First-principles data

Compound	System	Theory	Remark	Result
the gas-phase reaction Si(OCH3)3(CH2CH2CH3) + Si(OH)3(Si(OH)3) → Si(OCH3)2(Si(OH)3)(CH2CH2CH3) + Si(OH)3(OCH3)	second reactant: a molecular model of an oxygen vacancy, which is an Si-Si bond; surface modeled: silica	PBE0-D3(BJ)//ωB97X-D3(BJ)	not checked against measurements	Δ‡H at 298 K (singlet PES, referenced to separated reactants) 116.8 kJ/mol
thermal ALD of RhSi on Si-terminated MnP-type RhSi(011) (b < a < c) using RhF₆ followed by SiH₃Cl	doses: 10 Pa for 2 s then 100 Pa for 10 s, with 5 s purges	a mean-field microkinetic model on r2SCAN+rVV10//rev-vdW-DF2 (worse than guessing on published processes)	this model missed its lab check; some by-products' volatility is assumed; saturation is unsure, as dense layers rebuild the surface; no growth of RhSi; that may be false, as this functional puts deposition too far uphill; not yet steady	net Rh GPC at 100 °C 0.030 atoms/nm²; net Si GPC at 100 °C 0.00 atoms/nm²
Si₀.₇₅Ge₀.₂₅(001) 2×1 surface with spectator H adatoms away from the reaction site, its in-plane lattice fixed to that of Si (−1.0% strain)	reaction Ge2H6(g) → GeH3* + GeH3* (dissociative adsorption) at the two atoms of one dimer (bare Ge and bare Ge), slab model with a 2.36 nm² lateral cell	RPBE//r2SCAN+rVV10	not checked against measurements; one random arrangement of the alloy	pre-reaction adsorption energy, negative when bound 0.26 eV; energy of the product at the best site found, relative to the separated reactants -1.27 eV
GaAs (F-43m) with O on 6.25% of the As sites (1.4×10²¹ cm⁻³)	periodic array of neutral dopants, at the undoped r2SCAN lattice, no spin-orbit coupling	TASK on r2SCAN geometries	not checked against measurements; its carriers are neither clearly free nor bound	calculated in-gap impurity band centroid above the valence band edge 1.34 eV; calculated in-gap impurity band minimum (energy above the VBM) 0.40 eV; calculated energy above the VBM of the top of the impurity band in the bandgap 1.57 eV; fractional occupation of the impurity band in the band gap 50 %; weight of the in-gap impurity states on the O site 8 %; contribution of the atoms neighboring O to the in-gap impurity band 36 %
Cl-covered Si(111)	reaction P(SiH3)3(g) + Cl* → P(SiH3)2* + SiH3Cl(g) (exchange with a surface group; the two bonds swap partners) at a surface Si atom, 1.15 nm² cell	HSE06-D3(BJ)//r2SCAN+rVV10 with a CCSD(T) cluster correction	not checked against measurements	reactant Ead (negative for exothermic adsorption) -0.42 eV; reaction energy from separated reactants to separated products 0.41 eV; ΔE (separated reactants → adsorbed products, before desorption) 0.13 eV; energy change on desorption of the product molecule (adsorbed → gas) 0.28 eV
additional F atom in a-WSi₂	in equilibrium with ideal F₂(g), most favorable site 50% filled, mean across cells	RPBE on rescaled r2SCAN geometries	not checked against measurements; a cell of the glass isn't fully settled; a most stable site has a host atom moved to another place, and a lower one may have been missed; a learned potential made the glass	gas pressure at 25 °C as log₁₀(p/bar) -61.0; gas pressure at 100 °C as log₁₀(p/bar) -47.0; gas pressure at 400 °C as log₁₀(p/bar) -22.4
Y dopant on the Al sublattice at the (213̄0)-plane 180° domain wall in wurtzite AlN	IDB* with kinks every 2½ cells, wall stepping by motion of these kinks, +4% biaxial strain perpendicular to the polar axis, charge state 0, one defect per 83 Å² of wall area	HSE06 on r2SCAN+rVV10 geometries	not checked against measurements	Eb to the domain wall (positive if attractive) 0.189 eV; magnitude of ΔE between the domains on either side of the wall 0.000 eV
amorphous InGaZnO4	O atom (bonded to 1 In, 1 Ga and 1 Zn; 3.73 Å from the defect) at an O vacancy holding two H (charge +2; as one H on metal and a hydroxyl; the missing O was bonded to 2 In, 1 Ga and 1 Zn; nearest metals Ga at 2.0 Å, In at 2.2 Å, Zn at 2.5 Å, In at 2.5 Å and Zn at 3.2 Å)	LAK on r2SCAN geometries	such values missed their lab check; a learned potential made the glass	C_Q (e²qQ/h) of ¹⁷O 4.05 MHz